DFT results

| formula | space group | system | functional | remark | result |
|---|---|---|---|---|---|
| Nb3TaN4 | P-6m2 | O_{N} (next to 6 Nb), dopant: O, 25% | PW91 | - | density of states within about 0.4 eV of the Fermi level 0.371 states/eV per atom |
| NiHfSi2 | Pmn2_1 | Pd_{Ni}, dopant: Pd, 25% | r2SCAN meta-GGA | - | density of states within about 0.4 eV of the Fermi level 0.286 states/eV per atom |
| NbTiPb2O6 | P4/mmm | - | DFT (PBEsol) | - | density of states within about 0.4 eV of the Fermi level 0.248 states/eV per atom |
| Al5Ag | C2/m | In_{Al} (next to 2 Ag and 10 Al), 1 out of 30 | r2SCAN meta-GGA | - | density of states within about 0.4 eV of the Fermi level 0.335 states/eV per atom |
| ZrTiN2 | R-3m | Hf substituting for Zr, 1 in 7 | DFT (PBE) | - | density of states within about 0.4 eV of the Fermi level 0.384 states/eV per atom |
| AlB2-type ScB2 | - | - | DFT-LDA | - | density of states within about 0.4 eV of the Fermi level 0.299 states/eV per atom |
| ReMoS4 | - | V_{S}⁰ (next to 1 Mo and 2 Re) in a sheet, periodic cell with 36 atoms | DFT (PBE) | doubtful | density of states within about 0.4 eV of the Fermi level 0.329 states/eV per atom |
| Al8TaNbTi2 | Cm | - | DFT (PBE) | - | density of states within about 0.4 eV of the Fermi level 0.435 states/eV per atom |
| Sn6C5Ge | P3m1 | N substituting for C (site 2 of 5), 6.67% N | rev-vdW-DF2 | doubtful: the average over energy may be far from the value at the Fermi level itself, and can even change the other way | density of states within about 0.4 eV of the Fermi level 0.222 states/eV per atom |
| CuPt-ordered In2AsSb | - | Sn_{Sb}, 1 out of 7 | DFT (PBEsol) | - | density of states within about 0.4 eV of the Fermi level 0.144 states/eV per atom |
| AgMo | P2_1/m | Ti_{Mo}, 1 out of 16 | r2SCAN meta-GGA | - | density of states within about 0.4 eV of the Fermi level 0.538 states/eV per atom |
| MnHfFe4O8 | F-43m | - | DFT (PBEsol) | not the ground state | density of states within about 0.4 eV of the Fermi level 0.748 states/eV per atom; spin polarisation near the Fermi level -27.19 %; largest spin moment on one atom 3.737 μB |
| NbSiC2 | P3m1 | - | AM05 | - | density of states within about 0.4 eV of the Fermi level 0.272 states/eV per atom |
| MoWGeSi3 | Cm | - | DFT (PBEsol) | - | density of states within about 0.4 eV of the Fermi level 0.154 states/eV per atom |
| Ni | - | Fe_{Ni}, 1 out of 27 | r2SCAN meta-GGA | - | density of states within about 0.4 eV of the Fermi level 1.095 states/eV per atom; spin polarisation near the Fermi level -71.78 %; net spin moment of the cell 21.01 μB; largest spin moment on one atom 3.073 μB |
| SrRuO3 | Cmcm | - | r2SCAN meta-GGA | - | density of states within about 0.4 eV of the Fermi level 0.587 states/eV per atom |
| MoW2NbS8 | P-6m2 | - | PBE+D3(BJ) | doubtful | density of states within about 0.4 eV of the Fermi level 0.188 states/eV per atom |
| FeMnIn2O6 | P-6m2 | - | PBEsol+U | not the ground state | density of states within about 0.4 eV of the Fermi level 0.072 states/eV per atom; spin polarisation near the Fermi level -24.53 %; largest spin moment on one atom 4.275 μB |
| Ga5N2PSb2 | Cm | - | DFT (PBE) | - | density of states within about 0.4 eV of the Fermi level 0.163 states/eV per atom |
| TaNbP2 | Pmm2 | Mo substituting for Ta, 1 in 8 | DFT (PBEsol) | - | density of states within about 0.4 eV of the Fermi level 0.216 states/eV per atom |
| Nb3VN4 | P-6m2 | C substituting for N (next to 6 Nb), 6.25% C | DFT (PBEsol) | - | density of states within about 0.4 eV of the Fermi level 0.316 states/eV per atom |
| In4CuAg | I422 | V_{Ag}⁰, periodic cell with 24 atoms | DFT (PBE) | - | density of states within about 0.4 eV of the Fermi level 0.416 states/eV per atom |
| TaMoSSe3 | P3m1 | under +1% of biaxial strain in the (0001) plane | MS2 | doubtful | density of states within about 0.4 eV of the Fermi level 0.365 states/eV per atom |
| Co21Zr2B6 | Fm-3m | O_{i}⁰, periodic cell with 29 atoms | DFT (PBE) | - | density of states within about 0.4 eV of the Fermi level 1.035 states/eV per atom; spin polarisation near the Fermi level -43.70 %; net spin moment of the cell 22.27 μB; largest spin moment on one atom 1.501 μB |